[DFT (r2SCAN)] tetragonal CaY2Rh3 [P4/mmm, tetragonal]: 11 component of the elastic stiffness tensor in Voigt notation = 152 GPa, 12 component of the elastic stiffness tensor in Voigt notation = 74.3 GPa, 13 component of the elastic stiffness tensor in Voigt notation = 67.7 GPa, 33 component of the elastic stiffness tensor in Voigt notation = 143 GPa, 44 component of the elastic stiffness tensor in Voigt notation = 35.6 GPa, 66 component of the elastic stiffness tensor in Voigt notation = 38.5 GPa
[DFT (r2SCAN)] MnPd14Cu [P4/mmm]: magnetic moment per atom = 0.52 μB/atom
[r²SCAN+U] quadruple perovskite BiCu3Cr4O12 [Im-3, cubic]: incompressibility = 225 GPa
[DFT (r2SCAN)] tetragonal RbIn4 [I4/mmm, tetragonal]: L* value = 82, color coordinate a* = -4, yellowness (b*) = 7, chroma (C*_ab) = 8